Task: estimate the HSEsol result for a (001)-oriented LuAP perovskite surface (7.6 Å film).
Answer: ionization potential (IP) 7.21 eV

Task: estimate the GGA-PBEsol result for the (110) surface of SrYAgSSe2 (Cmcm) (11.8 Å film).
Answer: ionization potential (IP) 5.03 eV

Task: estimate the DFT-LDA result for the (11-20) surface of Li2TiN2 (P-3m1) (7.6 Å film).
Answer: ionization potential (IP) 3.96 eV

Task: estimate the r²SCAN result for a (010)-oriented surface of yttrium oxide (YO₂) (C2/m, monoclinic) (9.3 Å film).
Answer: ionization potential (IP) 4.18 eV

Q: What does GGA-PBEsol give for the (11-20) surface of Mg2CdHgTe4 (P3m1) (9.2 Å film)?
A: The ionization potential (IP) is 5.48 eV.

Q: What does HSE give for a (001)-oriented CsHgBrI₂ surface (P2₁/m, monoclinic) (8.2 Å film)?
A: The ionization potential (IP) is 6.51 eV.

Task: estimate the GGA-PBEsol result for a (101̄0)-oriented Pb₅SnS₄Se₂ surface (P3̄m1, trigonal) (7.3 Å film).
Answer: ionization potential (IP) 4.94 eV

Task: estimate the HSE result for a (010)-oriented CdZn₄S₂Te₃ surface (Cm, monoclinic) (6.2 Å film).
Answer: ionization potential (IP) 6.05 eV

Task: estimate the r2SCAN+D3(BJ) result for a freestanding sheet of W₂Mo₃S₂Se₈ (Cm, monoclinic) (2 layers) (remark: doubtful).
Answer: ionization potential (IP) 5.30 eV

Q: What does r²SCAN give for a (100)-oriented Ag₂InBS₄ surface (I4̄, tetragonal) (5.5 Å film)?
A: The ionization potential (IP) is 5.59 eV.

Task: estimate the r2SCAN+SOC result for the (100) surface of MgTl2SiTe4 (I-42m) (4.2 Å film).
Answer: ionization potential (IP) 5.43 eV

Q: What does HISS give for a (010)-oriented InGaPAs surface (Pmm2, orthorhombic) (18.3 Å film)?
A: The ionization potential (IP) is 5.51 eV.

Task: estimate the HSE result for a (100)-oriented CuIn₂PSe₂ surface (I4̄m2, tetragonal) (10.3 Å film).
Answer: ionization potential (IP) 4.88 eV

Q: What does r²SCAN give for a (010)-oriented surface of barium thorium copper selenide (Ba₂ThCu₂Se₅) (C2/m, monoclinic) (4.2 Å film)?
A: The ionization potential (IP) is 4.54 eV.

Task: estimate the N12 result for a (100)-oriented Fr₄OCl₂ surface (I4/mmm, tetragonal) (8.7 Å film).
Answer: ionization potential (IP) 1.71 eV

Q: What does GGA-PBEsol give for a (100)-oriented LaZnPO surface (P4/nmm, tetragonal) (8.0 Å film)?
A: The ionization potential (IP) is 3.94 eV.

Task: estimate the r²SCAN result for the (100) surface of Pb2Sn2S3Te (P-1) (13.8 Å film) (remark: doubtful: the cells may differ in a second way, such as a distortion that only some of them made, so their differences needn't come from the stated change).
Answer: ionization potential (IP) 5.12 eV

Task: estimate the sX-LDA result for a (110)-oriented surface of lithium uranium oxide (Li₄UO₅) (I4/m, tetragonal) (14.2 Å film).
Answer: ionization potential (IP) 6.75 eV

Task: estimate the HSE result for a (100)-oriented surface of cesium gold hydride (CsAuH₃) (I4/mmm, tetragonal) (6.2 Å film).
Answer: ionization potential (IP) 5.96 eV

Task: estimate the GGA-PBEsol result for a (001)-oriented surface of indium gallium aluminum oxide (InGaAl₂O₆) (C2/c, monoclinic) (10.4 Å film).
Answer: ionization potential (IP) 6.98 eV

Q: What does LDA+U give for a (110)-oriented surface of lead titanium oxide (Pb₂Ti₃O₈) (C2/m, monoclinic) (16.0 Å film)?
A: The ionization potential (IP) is 5.55 eV.

Q: What does HISS+SOC give for a (110)-oriented surface of strontium platinum oxide (SrPtO₃) (Cmcm, orthorhombic) (12.2 Å film)?
A: The ionization potential (IP) is 6.24 eV.

Task: estimate the GGA-PBEsol result for a (100)-oriented surface of cadmium nickel fluoride (CdNiF₄) (Cmmm, orthorhombic) (10.4 Å film).
Answer: ionization potential (IP) 6.91 eV

Task: estimate the GGA-PBEsol result for a (001)-oriented surface of zinc peroxide (ZnO₂) (Pa3̄, cubic) (4.9 Å film).
Answer: ionization potential (IP) 5.40 eV